First-principles data

formula, space group, system, functional, remark, result
Sc5CuZn4, P4/mmm, "(110) surface, 9.3 Å film", DFT-PBEsol, -, density of states within about 0.2 eV of the Fermi level 1.105 states/eV per atom
Hf2TaTe6, No. 12, -, DFT (LDA), -, density of states within about 0.2 eV of the Fermi level 0.451 states/eV per atom
La2PtSn2(010) surface, No. 12, 7.0 Å slab, DFT-PBEsol, -, density of states within about 0.2 eV of the Fermi level 0.837 states/eV per atom
CaLaCuGa, F-43m, "(110) surface, 7.7 Å film", HSE12s, -, density of states within about 0.2 eV of the Fermi level 0.500 states/eV per atom
CuSb2Yb, -, "(100)-oriented slab, approximately 13 Å thick", DFT-PBEsol, doubtful, density of states within about 0.2 eV of the Fermi level 1.125 states/eV per atom
CaLaPd4Ga2, -, "(11-20) film, about 9 Å thick", DFT-r2SCAN, -, density of states within about 0.2 eV of the Fermi level 0.542 states/eV per atom
MnNi5, -, "(10-10) film, about 7 Å thick ({11-20} on the underlying hexagonal axes), with Co for the outermost Ni", vdW-DF-cx, -, density of states within about 0.2 eV of the Fermi level 1.266 states/eV per atom; spin polarisation near the Fermi level -57.50 %; largest spin moment on one atom 2.979 μB
Fe3Pd2Rh(100) surface, No. 65, 3.8 Å slab, DFT-r2SCAN, -, density of states within about 0.2 eV of the Fermi level 0.908 states/eV per atom; spin polarisation near the Fermi level -68.46 %; largest spin moment on one atom 3.316 μB
CNb2Sb, No. 166, -, MS-PBEl, -, density of states within about 0.2 eV of the Fermi level 0.676 states/eV per atom; mean Fermi velocity 4.278 10⁵ m/s
NbNiSi(100) surface, No. 129, 5.3 Å slab, DFT-PBEsol, -, density of states within about 0.2 eV of the Fermi level 1.040 states/eV per atom
Pt4Cu3Al3, P3m1, "(11-20) surface, 4.2 Å film", r2SCAN+SOC, doubtful, density of states within about 0.2 eV of the Fermi level 0.402 states/eV per atom
Co6Nb5Ta2(10-11) surface, No. 166, 12.6 Å slab, DFT-r2SCAN, -, density of states within about 0.2 eV of the Fermi level 1.192 states/eV per atom